## Ag2O3 (space group Fdd2), In-for-Ag substitution, 25% In doping
HSE06 results
cell length a: 11.02 Å
lattice constant b: 13.27 Å
c-axis length: 3.494 Å
⟨d⟩ from the doped site to its 4 NNs: 2.213 Å
volume change per atom: -2.058 %

## Cd3Mg2Se5 (space group I-4m2), Bi-for-Se substitution (site 1 of 3), 1 out of 25
r2SCAN results
total spin moment per cell: 1 μB
maximum atom-resolved spin moment: 0.295 μB

## ZnCu2Zr2 (space group P4/mbm), neutral missing Zr atom, 30-atom simulation cell, with respect to the elemental phases
HSE06 results
remark: doubtful: it includes the strain energy of another functional's geometry
defect formation energy: 2.69 eV

## NiPt2Pd3Ge3 (space group Pm), Ir-for-Pt substitution (4-fold site), 1 out of 8
MACE-MPA-0 (machine-learned potential) results
substitution energy E_sub: 0.55 eV

## Zr4GeC2As (space group P-6m2), (11-20) slab, d_slab = 6.7 Å
r2SCAN results
mean nearest-neighbour (NN) spacing: 2.292 Å
film thickness measured between the outermost atomic centers: 5.783 Å
minimum interatomic distance: 2.149 Å

## Fe2Si (space group P-3m1), Pt-for-Si substitution, 1 out of 12
PBEsol results
substitution energy E_sub: 2.17 eV

## Cu2RhTi (space group I4/mmm)
rVV10 results
remark: doubtful: it includes the strain energy of another functional's geometry
formation energy per atom: -0.36 eV atom⁻¹

## ZnCd2SSe2 (space group Cmc2_1)
RS-DDH results
calculated largest spacing between adjacent energy levels near the Fermi level: 2.090 eV
calculated E_gap (HOMO-LUMO): 2.090 eV

## In2Ba3As4 (space group C2/m), (110) slab, d_slab = 12.5 Å
PBEsol results
electron affinity: 3.10 eV

## VMnFeCo (space group F-43m), neutral Co-on-V antisite, 32-atom cell
r2SCAN results
remark: doubtful
average outward relaxation of the first-neighbor shell around the defect: -0.039 Å
largest atomic shift in the host crystal: 0.042 Å

## Ir6TaZr (space group P4/mmm), neutral Zr-on-Ir antisite defect (site 1 of 2), 32-atom simulation cell, with respect to the elemental phases
MS0 results
remark: doubtful: it includes the strain energy of another functional's geometry
defect formation energy: 0.86 eV

## HfSHBr, nanosheet
HSE06 results
remark: doubtful
electron affinity: 3.93 eV